ωB97X-D3(BJ) predicts that gaseous SnH3Cl⁻ (doublet, anion of: chlorotrihydridotin) has a net Hirshfeld charge on the Sn atom of 0.00 e, a minimum Hirshfeld atomic charge q(H) of -0.18 e, a most positive Hirshfeld charge on a single H atom of -0.14 e, a net Hirshfeld charge on the Cl atom of -0.53 e, a net Hirshfeld spin population at the Sn site of 0.61 and a lowest Hirshfeld spin population (N$_α$ − N$_β$) on one H atom of 0.02.

ωB97X-D3(BJ) predicts that gaseous SnMe(NMe2)3 (name: tris(dimethylamido)(methyl)tin) has a net Hirshfeld charge on the Sn atom of 0.63 e, a Hirshfeld (stockholder) charge of the coordinated methyl group of -0.08 e and a sum of Hirshfeld atomic charges within each NMe2 ligand of -0.18 e.

ωB97X-D3(BJ) gives gaseous SnH(vinyl) (name: hydrido(vinyl)tin) a net Hirshfeld charge on the Sn atom of 0.31 e, a Hirshfeld net atomic charge of the lone H substituent at the central Sn of -0.14 e and a Hirshfeld partial charge on the CH=CH2 group of -0.17 e.

ωB97X-D3(BJ) predicts that gaseous SnMe3(CH2Ph) (name: (benzyl)trimethyltin) has a net Hirshfeld charge on the Sn atom of 0.51 e, a sum of Hirshfeld atomic charges within each CH3 ligand of -0.13 e and a Hirshfeld charge on the benzyl ligand of -0.13 e.

ωB97X-D3(BJ) gives gaseous SnEtCl3⁺ (doublet, cation of: trichloro(ethyl)tin) a net Hirshfeld charge on the Sn atom of 0.68 e, a Hirshfeld charge of the ethyl ligand of 0.40 e, a Hirshfeld charge per Cl atom of -0.03 e, a net Hirshfeld spin population at the Sn site of 0.16, a spin population (Hirshfeld) of the ethyl fragment of 0.65 and a Hirshfeld spin density on each chlorine atom of 0.06.

ωB97X-D3(BJ) gives gaseous SnH3Br⁺ (doublet, cation of: bromotrihydridotin) a net Hirshfeld charge on the Sn atom of 0.64 e, a Hirshfeld charge per H atom of -0.01 e, a net Hirshfeld charge on the Br atom of 0.40 e, a net Hirshfeld spin population at the Sn site of 0.02, a Hirshfeld spin density on each hydrogen atom of 0.00 and a net Hirshfeld spin population at the Br site of 0.95.

ωB97X-D3(BJ) gives gaseous SnH3(NHMe)⁺ (doublet, cation of: trihydrido(methylamido)tin) a net Hirshfeld charge on the Sn atom of 0.64 e, a q$_{Hirshfeld}$ of each terminal H on the central Sn of -0.03 e, a Hirshfeld charge on the methylamido ligand of 0.45 e, a net Hirshfeld spin population at the Sn site of 0.02, a Hirshfeld atomic spin population of each lone hydrogen atom on the central tin of 0 and a Hirshfeld spin population on the methylamido ligand of 0.95.

ωB97X-D3(BJ) gives gaseous SnH2(OMe)2 (name: dihydridodimethoxotin) a net Hirshfeld charge on the Sn atom of 0.62 e, a q$_{Hirshfeld}$ of each terminal H on the central Sn of -0.07 e and a Hirshfeld q(OMe) per ligand of -0.24 e.

ωB97X-D3(BJ) predicts that gaseous SnH(SiH3) (name: hydrido(silyl)tin) has a net Hirshfeld charge on the Sn atom of 0.23 e, a Hirshfeld net atomic charge of the lone H substituent at the central Sn of -0.12 e and a net Hirshfeld charge of the SiH3 fragment of -0.11 e.

ωB97X-D3(BJ) predicts that gaseous Sn(NH2)4⁻ (doublet, anion of: tetraamidotin) has a net Hirshfeld charge on the Sn atom of 0.28 e, a lowest Hirshfeld group charge among the amido ligands of -0.33 e, a most positive Hirshfeld fragment charge of an amido ligand of -0.31 e, a net Hirshfeld spin population at the Sn site of 0.50, a lowest Hirshfeld group spin population among the amido ligands of 0.02 and a highest Hirshfeld spin population ρ$_{spin}$ on a single NH₂ ligand of 0.23.

ωB97X-D3(BJ) predicts that gaseous Sn(SiH3)4 (name: tetrakis(silyl)tin) has a net Hirshfeld charge on the Sn atom of 0.08 e and a Hirshfeld charge on each silyl ligand of -0.02 e.

ωB97X-D3(BJ) gives gaseous Sn(tBu)(NMe2)3⁺ (doublet, cation of: (tert-butyl)tris(dimethylamido)tin) a net Hirshfeld charge on the Sn atom of 0.65 e, a q$_{Hirshfeld}$(tBu) of 0.10 e, an algebraically smallest sum of Hirshfeld atomic charges over one N(CH₃)₂ ligand of -0.07 e, a maximum Hirshfeld charge among the dimethylamido ligands of 0.40 e, a net Hirshfeld spin population at the Sn site of 0.02 and a Hirshfeld spin population on the tert-butyl ligand of 0.01.

ωB97X-D3(BJ) gives gaseous Sn(SiH3) (name: (silyl)tin) a net Hirshfeld charge on the Sn atom of 0.14 e, a net Hirshfeld charge of the SiH3 fragment of -0.14 e, a net Hirshfeld spin population at the Sn site of 0.90 and a Hirshfeld spin population on the SiH₃ ligand of 0.10.

ωB97X-D3(BJ) predicts that gaseous SnMe2Cl2⁺ (doublet, cation of: dichlorodimethyltin) has a net Hirshfeld charge on the Sn atom of 0.69 e, a least positive Hirshfeld charge on one methyl ligand of 0.12 e, a most positive Hirshfeld partial charge among the CH3 ligands of 0.30 e, a Hirshfeld charge per Cl atom of -0.06 e, a net Hirshfeld spin population at the Sn site of 0.14 and a min. Hirshfeld spin on one Me ligand of 0.07.

ωB97X-D3(BJ) predicts that gaseous SnMe(NMe2)2⁺ (singlet, cation of: bis(dimethylamido)(methyl)tin) has a net Hirshfeld charge on the Sn atom of 0.80 e, a Hirshfeld (stockholder) charge of the coordinated methyl group of 0.07 e and a sum of Hirshfeld atomic charges within each NMe2 ligand of 0.07 e.

ωB97X-D3(BJ) predicts that gaseous SnCl(OMe)⁺ (doublet, cation of: chloro(methoxo)tin) has a net Hirshfeld charge on the Sn atom of 0.81 e, a net Hirshfeld charge on the Cl atom of -0.11 e, a Hirshfeld fragment charge of CH3O of 0.30 e, a net Hirshfeld spin population at the Sn site of 0.01, a net Hirshfeld spin population at the Cl site of 0.02 and an integrated spin density on the MeO moiety (Hirshfeld partitioning) of 0.98.

ωB97X-D3(BJ) gives gaseous SnH(NMe2)⁺ (doublet, cation of: (dimethylamido)hydridotin) a net Hirshfeld charge on the Sn atom of 0.67 e, a Hirshfeld net atomic charge of the lone H substituent at the central Sn of -0.09 e, a net charge on the dimethylamino ligand from Hirshfeld population analysis of 0.42 e, a net Hirshfeld spin population at the Sn site of 0.04, a Hirshfeld spin population ρ$_{spin}$ of the single-atom H substituent on the central Sn of 0.03 and a Hirshfeld spin pop. on NMe2 of 0.93.

ωB97X-D3(BJ) gives gaseous Sn(NEtMe)⁻ (triplet, anion of: (ethylmethylamido)tin) a net Hirshfeld charge on the Sn atom of -0.48 e, a net Hirshfeld charge on the ethylmethylamide ligand of -0.52 e, a net Hirshfeld spin population at the Sn site of 1.75 and an integrated Hirshfeld spin density on the ethylmethylamido ligand of 0.25.

ωB97X-D3(BJ) predicts that gaseous SnCl2(py)⁺ (doublet, cation of: dichloro(pyridine)tin) has a net Hirshfeld charge on the Sn atom of 0.65 e, a Hirshfeld charge per Cl atom of -0.08 e, a Hirshfeld charge on the pyridine ligand of 0.52 e, a net Hirshfeld spin population at the Sn site of 0.59, a Hirshfeld spin density on each chlorine atom of 0.16 and a Hirshfeld spin population on the pyridine ligand of 0.09.

ωB97X-D3(BJ) gives gaseous Sn(OH)(dmamp)⁺ (doublet, cation of: (1-dimethylamino-2-methyl-2-propoxo)(hydroxo)tin) a net Hirshfeld charge on the Sn atom of 0.72 e, a net Hirshfeld charge of the hydroxide ligand of -0.13 e, a Hirshfeld charge on the 1-dimethylamino-2-methyl-2-propoxo ligand of 0.41 e, a net Hirshfeld spin population at the Sn site of 0.55, a Hirshfeld fragment spin population ρ$_{spin}$ of the hydroxo ligand of 0.18 and a Hirshfeld spin population on the 1-dimethylamino-2-methyl-2-propoxo ligand of 0.27.

ωB97X-D3(BJ) predicts that gaseous SnH2(NH2)2⁻ (doublet, anion of: diamidodihydridotin) (remark: the ion is at best metastable) has a net Hirshfeld charge on the Sn atom of 0.05 e, a q$_{min}$ (Hirshfeld, one terminal H on central Sn) of -0.20 e, a maximum partial charge (Hirshfeld) of any monatomic H ligand on the central Sn of -0.17 e, a lowest Hirshfeld group charge among the amido ligands of -0.35 e, a most positive Hirshfeld fragment charge of an amido ligand of -0.32 e and a net Hirshfeld spin population at the Sn site of 0.55.

ωB97X-D3(BJ) predicts that gaseous Sn(O)Me2⁺ (doublet, cation of: dimethyloxotin) (remark: the ion is at best metastable) has a net Hirshfeld charge on the Sn atom of 0.93 e, a net Hirshfeld charge on the O atom of -0.16 e, a sum of Hirshfeld atomic charges within each CH3 ligand of 0.12 e, a net Hirshfeld spin population at the Sn site of 0.02, a net Hirshfeld spin population at the O site of 0.95 and a Hirshfeld spin on each CH₃ ligand of 0.02.

ωB97X-D3(BJ) gives gaseous SnBr⁻ (triplet, anion of: tin monobromide) a net Hirshfeld charge on the Sn atom of -0.54 e, a net Hirshfeld charge on the Br atom of -0.47 e, a net Hirshfeld spin population at the Sn site of 1.88 and a net Hirshfeld spin population at the Br site of 0.12.

ωB97X-D3(BJ) gives gaseous SnI2⁺ (doublet, rearranged, cation of: tin diiodide) a net Hirshfeld charge on the Sn atom of 0.65 e, a Hirshfeld charge per I atom of 0.18 e, a net Hirshfeld spin population at the Sn site of 0.00 and a Hirshfeld spin density on each iodine atom of 0.50.

ωB97X-D3(BJ) gives gaseous Sn(OtBu)3 (name: tris(tert-butoxo)tin) a net Hirshfeld charge on the Sn atom of 0.57 e, a Hirshfeld charge on each tert-butoxo ligand of -0.19 e, a net Hirshfeld spin population at the Sn site of 0.56 and a Hirshfeld spin population on each tert-butoxo ligand of 0.15.

ωB97X-D3(BJ) predicts that gaseous SnS2⁺ (doublet, cation of: tin disulfide) has a net Hirshfeld charge on the Sn atom of 0.81 e, a minimum Hirshfeld atomic charge q(S) of 0.00 e, a most positive Hirshfeld charge on a single S atom of 0.19 e, a net Hirshfeld spin population at the Sn site of -0.02, a lowest Hirshfeld spin population (N$_α$ − N$_β$) on one S atom of 0.14 and a maximum Hirshfeld atomic spin population for S of 0.88.

ωB97X-D3(BJ) predicts that gaseous SnCl3(OAc) (name: (acetato)trichlorotin) has a net Hirshfeld charge on the Sn atom of 0.62 e, a minimum Hirshfeld atomic charge q(Cl) of -0.18 e, a most positive Hirshfeld charge on a single Cl atom of -0.16 e and a Hirshfeld charge on the acetato ligand of -0.13 e.

ωB97X-D3(BJ) predicts that gaseous SnF3Cl (name: chlorotrifluorotin) has a net Hirshfeld charge on the Sn atom of 0.86 e, a Hirshfeld charge per F atom of -0.26 e and a net Hirshfeld charge on the Cl atom of -0.10 e.

ωB97X-D3(BJ) gives gaseous SnH2(tBu)⁻ (singlet, anion of: (tert-butyl)dihydridotin) a net Hirshfeld charge on the Sn atom of -0.22 e, a q$_{Hirshfeld}$ of each terminal H on the central Sn of -0.18 e and a q$_{Hirshfeld}$(tBu) of -0.41 e.

ωB97X-D3(BJ) gives gaseous Sn(NHMe)(NEtMe)⁻ (doublet, anion of: (ethylmethylamido)(methylamido)tin) a net Hirshfeld charge on the Sn atom of -0.18 e, a Hirshfeld charge on the methylamido ligand of -0.37 e, a net Hirshfeld charge on the ethylmethylamide ligand of -0.45 e, a net Hirshfeld spin population at the Sn site of 0.82, a Hirshfeld spin population on the methylamido ligand of 0.08 and an integrated Hirshfeld spin density on the ethylmethylamido ligand of 0.10.

ωB97X-D3(BJ) gives gaseous SnMe2(OMe)2⁻ (doublet, anion of: dimethoxodimethyltin) a net Hirshfeld charge on the Sn atom of 0.36 e, a least positive Hirshfeld charge on one methyl ligand of -0.23 e, a most positive Hirshfeld partial charge among the CH3 ligands of -0.22 e, a Hirshfeld q(OMe) per ligand of -0.45 e, a net Hirshfeld spin population at the Sn site of 0.57 and a min. Hirshfeld spin on one Me ligand of 0.04.

ωB97X-D3(BJ) predicts that gaseous SnF4(OH2) (name: aquatetrafluorotin) has a net Hirshfeld charge on the Sn atom of 0.86 e, a Hirshfeld charge per F atom of -0.28 e and a Hirshfeld charge on the aqua ligand of 0.25 e.